Computed values

LiLa2VO6 (P21/c) was studied in r2SCAN, where its E_f equals -3.20 eV per atom.

Within r2SCAN, Sc2NS (Fd-3m) is found to have an E_f of -2.10 eV per atom.

magnesium zirconium nitride (MgZr4N6) (C2/m, monoclinic) was studied in HSE06, where its E_f equals -1.59 eV per atom.

HfTa2N2 (R-3m) was studied in r2SCAN, where its E_f equals -1.06 eV per atom.

Within r2SCAN+rVV10, NaLi3Mg2Cd2Bi4 (P-42m, tetragonal) is found to have an E_f of -0.40 eV per atom.

VW3Se5S3 (R3m, rhombohedral) was studied in r2SCAN+rVV10, where its E_f equals -0.75 eV per atom.

Within r2SCAN+rVV10, YPdGeSi (Cmcm, orthorhombic) is found to have an E_f of -0.81 eV per atom.

Within r2SCAN, niobium nitride (Nb4N5) (I4/m, tetragonal) is found to have an E_f of -1.24 eV per atom.

Within vdW-DF3-opt2, GeTe2O8 (C2/m) is found to have an E_f of -0.96 eV per atom.

Sc2Ta2C3N (R-3m, rhombohedral) was studied in r2SCAN, where its E_f equals -1.15 eV per atom.

Within r2SCAN, BaCaSn2Te2O12 (P21) is found to have an E_f of -1.90 eV per atom.

Within r2SCAN, Ca2Ni2Cd (Immm) is found to have an E_f of -0.17 eV per atom.

Within r2SCAN+U+rVV10, CuZn4O5 (I-4) is found to have an E_f of -1.44 eV per atom.

AgCuHgZnBr6 (C2) was studied in r2SCANh, where its E_f equals -0.69 eV per atom.

Within r2SCAN, Ti2MoSi2N6 (P63/mmc, hexagonal) is found to have an E_f of -1.23 eV per atom.

Within LDA, SrAlSn intermetallic (P3m1, trigonal) is found to have an E_f of -0.49 eV per atom.

Within r2SCAN+rVV10, MgCuSn (Pnma) is found to have an E_f of -0.14 eV per atom.

Cu6Cr3RhMo4O24 (R-3, rhombohedral) was studied in r2SCAN, where its E_f equals -1.65 eV per atom.

Al2AsP (P-4m2, tetragonal) was studied in r2SCANh, where its E_f equals -0.71 eV per atom.

Within revTPSS, RbK4Ba intermetallic (P-3m1, trigonal) is found to have an E_f of 0.04 eV per atom.

BeTiBO4 (Pnma, orthorhombic) was studied in r2SCAN, where its E_f equals -2.75 eV per atom.

Within HSE06, vanadium oxide (VO) (P63/mmc, hexagonal) is found to have an E_f of -2.45 eV per atom. In experiments on VO (face-centred cubic, Fm-3m), the formation enthalpy is -431.8 kJ/mol (298 K).

Within r2SCAN+U, gallium hafnium molybdenum oxide (GaHfMo3O8) (P63mc, hexagonal) is found to have an E_f of -2.37 eV per atom.

silver manganese indium selenide (AgMn2InSe4) (I-4, tetragonal) was studied in r2SCAN+rVV10, where its E_f equals -0.70 eV per atom.

Within r2SCAN, Mn3NTe (Pm-3m, cubic) is found to have an E_f of -0.32 eV per atom.

hexagonal ErInO3 was studied in r2SCAN, where its E_f equals -2.90 eV per atom.

Within r2SCAN, Mo5Ge3 (I4/mcm) is found to have an E_f of -0.10 eV per atom.

Sn5SiO3 (P21, monoclinic) was studied in PBEsol, where its E_f equals -1.14 eV per atom.

Within PBEsol, zirconium osmium gold antimonide (Zr3Os2AuSb3) (Imm2, orthorhombic) is found to have an E_f of -0.55 eV per atom.

Ti3Ni2Sn3 intermetallic (P3m1, trigonal) was studied in r2SCAN+rVV10, where its E_f equals -0.43 eV per atom.

Within r2SCANh, mercury titanium oxide (HgTi2O5) (P-1, triclinic) is found to have an E_f of -2.56 eV per atom.

Within r2SCAN, YAlSi (P-6m2) is found to have an E_f of -0.66 eV per atom.